First-principles data

ScAlN2 [P3m1]
functional: r²SCAN
remark: without LO-TO splitting
highest-frequency Γ mode without LO–TO splitting: 771 cm-1

KLaTi2O6 [Amm2]
functional: r²SCAN
volume: 11.9 Å3/atom